Calculated properties

Crystal, Space group, Case, Functional, Remark, "Binding energy of interstitial B to the vacancy (positive if they attract, without zero-point energy) [eV]", "Binding energy of interstitial B to the vacancy (positive if they attract, with zero-point energy from r2SCAN) [eV]"
MoN, No. 62, "B at a vacancy trap on the Mo sublattice, B next to 3 N", RPBE on rescaled r2SCAN geometries, not checked against measurements, 2.34, 2.31